At the HSE06@PBE level, MgSnO3 in R32 (-1.2% uniaxial strain along [11-20]) shows a calculated lowest direct bandgap of 4.052 eV.
At the LAK level, orthorhombic FeMn₃La₄Si₄ in Pmm2 (-3% equibiaxial strain in (001)) (remark: doubtful) shows a total magnetic moment per atom of 0.5 μ_B/atom.
According to MACE-MPA-0 (machine-learned potential), C15 V₂Ta (uniaxial [001] strain of -1%) has a lowest zone-center optical phonon frequency (negative if imaginary) of 132.0 cm⁻¹.
According to DFT (PBEsol), calcite-type CdCO₃ has a mass per unit volume of 4.983 g/cm^3, a nearest-neighbor distance averaged over all atoms of 1.495 Å, an a-axis lattice constant of 4.960 Å, a unit-cell edge length c of 16.18 Å and a mean Cd-site bond distance (CN = 6) of 2.297 Å. Measurements on it find a density of 4.96 g/cm³ (otavite, calcite type, specific gravity) and a = 4.93, c = 16.27 Å (G0_2 (calcite type)).
At the DFT (PBE) level, Cd2TeSe in Cm (+3% uniaxial strain along [010]) shows an atomic volume of 33 Å³/atom.
At the revTPSS level, rhombohedral TaHfCSi in R3m shows a DOS near E_F (about ±0.2 eV) of 0.544 states/eV per atom and a ⟨v_F⟩ of 4.665 10⁵ m/s.
At the DFT (PBE) level, rhombohedral NiFe₅ in R3̄m (+1.6% equibiaxial strain in (112̄0)) shows an atomic volume of 14 Å³/atom.
At the MACE-MPA-0 (machine-learned potential) level, rhombohedral NbVLiNaS₆ in R3 shows a bulk elastic modulus of 24 GPa.
At the DFT (PBEsol) level, hexagonal PtRu₃ in P6̄m2 (-1% equibiaxial strain in (0001)) shows an a-axis lattice constant of 2.680 Å, a unit-cell edge length c of 17.45 Å, a mass per unit volume of 15.25 g/cm^3, a nearest-neighbor distance averaged over all atoms of 2.626 Å, a minimum first-shell coordination distance d_min of Pt of 2.680 Å and a longest Pt bond length in the first coordination shell of 2.759 Å.
According to DFT (PBEsol), PbBr2 in P42/mnm (remark: doubtful) has an electron effective mass m* of 0.30 mₑ.
At the DFT (PBEsol) level, Sr2RuSnO6 in C2/m shows an atomic volume of 13 Å³/atom.
According to GFN1-xTB (tight binding), trigonal ordered In₀.₅Ga₀.₅P in P3m1 (-0.8% equibiaxial strain in (0001)) has a strain energy of 1.395 meV atom⁻¹ and an avg. in-plane stress (+ = tension) of -1.168 GPa.
According to DFT (PBE), trigonal C₂Si in P3m1 has an ε_s of 9.
According to DFT (PBEsol), hexagonal BiAuBa in P6₃/mmc has an enthalpy of formation of -0.8 eV per atom.
At the SevenNet-l3i5 (machine-learned potential) level, tetragonal CrVNd₂O₆ in P4/mmm (remark: without LO-TO splitting) shows a highest optical phonon frequency at Γ of 651 cm⁻¹.
At the HSE06 hybrid DFT level, a sheet of GeSb2SeTe3 (+1% uniaxial strain along a shortest lattice vector) (remark: doubtful: the step to a band edge, which was taken from another method's bands, may not hold here) shows an ionization energy of 5.3 eV.